| Compound | Space group | Method | Result |
|---|---|---|---|
| α-BaZn2As2 | Pnma | DFT (r2SCAN) | volumetric mass density 5.99 g/cm³; decomposition energy (negative if stable) -113 meV per atom; cohesion energy 2.98 eV atom⁻¹ |
| Sc$_{3}$In$_{2}$Se$_{6}$ (scandium indium selenide) | C2/m | r2SCAN+rVV10 | volumetric mass density 5.02 g/cm³; decomposition energy (negative if stable) 70 meV per atom; cohesion energy 4.56 eV atom⁻¹; D(E$_{F}$) 0.30 per eV per atom |
| Zr$_{2}$Pd$_{2}$Au intermetallic | I4/mmm | DFT (r2SCAN) | volumetric mass density 10.72 g/cm³; decomposition energy (negative if stable) 41 meV per atom; cohesion energy 5.31 eV atom⁻¹; D(E$_{F}$) 0.66 per eV per atom |
| CoGeS | P2$_{1}$/c | DFT (r2SCAN) | volumetric mass density 6.34 g/cm³; decomposition energy (negative if stable) 22 meV per atom; cohesion energy 4.21 eV atom⁻¹ |
| Mg2ZrIr3 | Cmmm | DFT (r2SCAN) | volumetric mass density 12.59 g/cm³; decomposition energy (negative if stable) -2 meV per atom; cohesion energy 5.78 eV atom⁻¹; D(E$_{F}$) 0.25 per eV per atom |
| CdZnTe$_{2}$ (cadmium zinc telluride) | I-42d | DFT (r2SCAN) | volumetric mass density 5.67 g/cm³; decomposition energy (negative if stable) 5 meV per atom; cohesion energy 2.33 eV atom⁻¹ |
| CoSb$_{2}$O$_{6}$ | P-31m | r2SCAN+U | volumetric mass density 6.32 g/cm³; decomposition energy (negative if stable) 82 meV per atom |
| ScPtCu$_{2}$ intermetallic | I4/mmm | DFT (r2SCAN) | volumetric mass density 10.57 g/cm³; decomposition energy (negative if stable) 40 meV per atom; cohesion energy 4.99 eV atom⁻¹; D(E$_{F}$) 0.40 per eV per atom |
| RbAg$_{3}$Al$_{2}$ intermetallic | P6/mmm | DFT (r2SCAN) | volumetric mass density 5.84 g/cm³; decomposition energy (negative if stable) 131 meV per atom; cohesion energy 2.72 eV atom⁻¹; D(E$_{F}$) 0.35 per eV per atom |
| LiZn$_{3}$Ga intermetallic | Cmcm | DFT (r2SCAN) | volumetric mass density 6.02 g/cm³; decomposition energy (negative if stable) 51 meV per atom; cohesion energy 1.89 eV atom⁻¹; D(E$_{F}$) 0.18 per eV per atom |
| Ba$_{2}$MgH$_{6}$ (barium magnesium hydride) | P-3m1 | DFT (r2SCAN) | volumetric mass density 3.99 g/cm³; decomposition energy (negative if stable) -23 meV per atom; cohesion energy 2.77 eV atom⁻¹ |
| BaAu$_{4}$Ga$_{4}$ intermetallic | I4/m | DFT (r2SCAN) | volumetric mass density 10.35 g/cm³; decomposition energy (negative if stable) -1 meV per atom; cohesion energy 3.48 eV atom⁻¹; D(E$_{F}$) 0.18 per eV per atom |